According to DFT (PBE), monoclinic ZnHg2Te3 (C2) (+1% (100) biaxial strain) has a theoretical E_gap of 0.59 eV. According to HSE06@PBE, orthorhombic Mg3SeTe2 (C222) has a theoretical E_gap of 1.93 eV. According to HSE06@PBE, SrCaSn2O6 (Fm-3m) (at 7.5 GPa) has a theoretical E_gap of 3.90 eV. According to WC, tetragonal InLi (P4/mmm) has a theoretical E_gap of 0.00 eV. According to DFT (PBEsol), rhombohedral Sn3HfS8 (R-3m) ((0001) biaxial strain, ε∥ = +1.5%, ε⊥ = 0) has a theoretical E_gap of 0.70 eV. According to revTPSS, In2SbBi (P4mm) (+2.4% biaxial strain in the (110) plane, other dimensions held) has a theoretical E_gap of 0.00 eV. At the DFT (PBE) level, Ba2FeTaO6 (P4/mmm) (spins alternating (110) planes) shows a theoretical E_gap of 0.38 eV. According to DFT (PBE), low kalsilite (AlKSiO4) ((0001) biaxial strain, ε∥ = +2%, ε⊥ = 0) has a theoretical E_gap of 4.48 eV. At the HSE06+D3(BJ)-ATM level, Mg2CdZnO4 (C2/m) (-1% biaxial strain in the (100) plane) shows a theoretical E_gap of 2.48 eV. At the r²SCANh level, macedonite (PTO) (-1.5% (001) biaxial strain) shows a theoretical E_gap of 2.83 eV. At the GW (G0W0@PBE) level, trigonal NaCoO2 (sodium cobalt oxide) (P-3m1) shows a theoretical E_gap of 1.99 eV. According to rSCAN, CdGeO2 (P4mm) (at 1 GPa) has a theoretical E_gap of 0.80 eV. According to HSE06@PBE, alpha-magnesium sulfate has a theoretical E_gap of 7.83 eV. According to DFT (PBE), orthorhombic CoPtSi2 (Pmc21) (uniaxial [100] strain of +1.2%) has a theoretical E_gap of 0.00 eV. According to DFT (PBEsol), orthorhombic Ga4Na9 (Cmcm) has a theoretical E_gap of 0.00 eV. At the PBE+rVV10L level, rhombohedral Au4BaS6 (R-3m) shows a theoretical E_gap of 0.00 eV. According to DFT (LDA), trigonal Al3Ga2BAs6 (P3m1) has a theoretical E_gap of 0.00 eV. According to rSCAN, rhombohedral WSnLi2Se6 (R3) (same cell size and shape as Li2SnWS6) has a theoretical E_gap of 0.00 eV. At the HSE06@PBE level, open-framework silicon (Si24) (at 6 GPa) (remark: doubtful: the step to a band edge, which was taken from another method's bands, may not hold here) shows a theoretical E_gap of 0.97 eV. In experiments on Si (Si24, orthorhombic, Cmcm) at ambient pressure, the band gap is 1.3 eV (direct, approximate value). At the DFT (PBE) level, rhombohedral Mg3PbS4 (R3m) (at 3 GPa) shows a theoretical E_gap of 1.51 eV. According to hybrid DFT (HSE06), rhombohedral Al2O3 (aluminum oxide) (R-3) has a theoretical E_gap of 7.76 eV. Experimentally, Al2O3 (phase not stated) has a band gap of 8.8 eV (direct). At the DFT (PBE) level, tetragonal AlGaSb2 (P-4m2) (at 1 GPa) shows a theoretical E_gap of 0.41 eV. At the DFT (PBE) level, trigonal GaGe2SbTe5 (P3m1) shows a theoretical E_gap of 0.00 eV. At the HSE06@PBE level, Ag2TaNbO6 (R-3) shows a theoretical E_gap of 3.42 eV.